{"compound": "tetragonal vanadium gallium carbide V₆Ga₂C", "space_group": "I4/mmm", "system": "(101)-oriented surface, 8.8 Å thick", "method": "HSE06 hybrid DFT", "electronic density of states near the Fermi level (within about 0.2 eV) [states/eV per atom]": 0.394}
{"compound": "tetragonal Ti-Nb compound Ti₄Nb₃", "space_group": "I4/mmm", "system": "(110)-oriented surface, 6.9 Å thick", "method": "DFT (PBEsol)", "electronic density of states near the Fermi level (within about 0.2 eV) [states/eV per atom]": 1.763}
{"compound": "orthorhombic Sr-Au-Ga-Sn compound SrAuGa₂Sn", "space_group": "Imm2", "system": "(100)-oriented surface, 8.7 Å thick", "method": "PBEsol+D3(BJ)", "remark": "doubtful", "electronic density of states near the Fermi level (within about 0.2 eV) [states/eV per atom]": 0.540}
{"compound": "tetragonal barium iron phosphide BaFeP", "space_group": "P4/nmm", "system": "(100)-oriented surface, 13.3 Å thick", "method": "HSE06 hybrid DFT", "electronic density of states near the Fermi level (within about 0.2 eV) [states/eV per atom]": 0.489}
{"compound": "tetragonal calcium rhodium antimonide CaRhSb₂", "space_group": "P4/nmm", "system": "(100)-oriented surface, 6.5 Å thick", "method": "BLYP", "remark": "doubtful", "electronic density of states near the Fermi level (within about 0.2 eV) [states/eV per atom]": 0.887}
{"compound": "orthorhombic W-Ir-Al compound WIr₂Al₈", "space_group": "Immm", "system": "(001)-oriented surface, 16.5 Å thick", "method": "DFT (PBEsol)", "electronic density of states near the Fermi level (within about 0.2 eV) [states/eV per atom]": 0.371}
{"compound": "orthorhombic Nb-Al compound Nb₅Al", "space_group": "Cmmm", "method": "HSE06 hybrid DFT", "electronic density of states near the Fermi level (within about 0.2 eV) [states/eV per atom]": 0.720}
{"compound": "monoclinic gold gallium antimonide Au₈Ga₂Sb", "space_group": "C2/m", "system": "(110)-oriented surface, 7.5 Å thick", "method": "BEEF-vdW", "remark": "doubtful", "electronic density of states near the Fermi level (within about 0.2 eV) [states/eV per atom]": 0.277}
{"compound": "VMo", "system": "(001) film, about 12 Å thick ({100} on the underlying cubic axes), with Re for the outermost Mo", "method": "r2SCAN meta-GGA", "electronic density of states near the Fermi level (within about 0.2 eV) [states/eV per atom]": 1.004}
{"compound": "tetragonal Ag-Sn compound Ag₂Sn", "space_group": "I4/mmm", "method": "OFR2", "electronic density of states near the Fermi level (within about 0.2 eV) [states/eV per atom]": 0.335}
{"compound": "Ca4Zn3In", "space_group": "I4/mmm", "system": "(100) surface, 10.4 Å film", "method": "r2SCAN meta-GGA", "remark": "doubtful", "electronic density of states near the Fermi level (within about 0.2 eV) [states/eV per atom]": 0.512}
{"compound": "Hf3Ti3GeSi2", "space_group": "P-62m", "method": "HSE06 hybrid DFT", "electronic density of states near the Fermi level (within about 0.2 eV) [states/eV per atom]": 0.368}
{"compound": "rhombohedral Rh-Pt-Zn compound RhPt₂Zn", "space_group": "R-3m", "system": "(10-10)-oriented surface, 7.9 Å thick", "method": "DFT (PBEsol)", "electronic density of states near the Fermi level (within about 0.2 eV) [states/eV per atom]": 1.195, "maximum spin magnetic moment on a single atom [Bohr magnetons]": 0.000}
{"compound": "tetragonal Ti-Ru-Ni-Al compound TiRu₂Ni₃Al₄", "space_group": "P4mm", "system": "(110)-oriented surface, 4.2 Å thick", "method": "DFT (PBEsol)", "electronic density of states near the Fermi level (within about 0.2 eV) [states/eV per atom]": 0.686}
{"compound": "hexagonal Mg-Y-Ir-Au compound Mg₃Y₃Ir₂Au", "space_group": "P-62m", "system": "(10-10)-oriented surface, 6.4 Å thick", "method": "optB88-vdW", "electronic density of states near the Fermi level (within about 0.2 eV) [states/eV per atom]": 0.600}
{"compound": "trigonal Li-Nd-Bi compound Li₃NdBi₂", "space_group": "P-3m1", "method": "rMS-RPBEl", "electronic density of states near the Fermi level (within about 0.2 eV) [states/eV per atom]": 0.890, "DOS spin polarization near E_F [%]": 92.90, "maximum spin magnetic moment on a single atom [Bohr magnetons]": 2.865}
{"compound": "AgAl7", "space_group": "R-3m", "method": "SOGGA", "electronic density of states near the Fermi level (within about 0.2 eV) [states/eV per atom]": 0.380}
{"compound": "monoclinic Ag-Cu compound Ag₉Cu", "space_group": "C2/m", "system": "(100)-oriented surface, 9.9 Å thick", "method": "DFT (PBEsol)", "electronic density of states near the Fermi level (within about 0.2 eV) [states/eV per atom]": 0.257}
{"compound": "hexagonal Y-Cu-In compound YCuIn", "space_group": "P-62m", "system": "(10-10)-oriented surface, 19.3 Å thick", "method": "HSE06 hybrid DFT", "remark": "doubtful", "electronic density of states near the Fermi level (within about 0.2 eV) [states/eV per atom]": 0.478}
{"compound": "trigonal Pd-Ag compound Pd₂Ag₇", "space_group": "P-31m", "system": "(10-10)-oriented surface, 17.0 Å thick", "method": "r²SCAN+SOC", "electronic density of states near the Fermi level (within about 0.2 eV) [states/eV per atom]": 0.291}
{"compound": "orthorhombic tungsten mercury thallium fluoride WHg₂TlF₆", "space_group": "Immm", "system": "(010)-oriented surface, 7.8 Å thick", "method": "r2SCAN meta-GGA", "electronic density of states near the Fermi level (within about 0.2 eV) [states/eV per atom]": 1.455}
{"compound": "orthorhombic Ti-Ru compound Ti₃Ru", "space_group": "Cmcm", "system": "(010)-oriented surface, 8.8 Å thick", "method": "r²SCAN+rVV10+SOC", "electronic density of states near the Fermi level (within about 0.2 eV) [states/eV per atom]": 0.966}
{"compound": "Ti8Nb", "space_group": "I4/mmm", "system": "(110) surface, 12.3 Å film", "method": "HSE06 hybrid DFT", "electronic density of states near the Fermi level (within about 0.2 eV) [states/eV per atom]": 1.386}
{"compound": "rhombohedral tantalum selenide TaSe₂", "space_group": "R-3m", "system": "ultrathin sheet, number of layers: 2", "method": "HSEsol", "electronic density of states near the Fermi level (within about 0.2 eV) [states/eV per atom]": 0.473}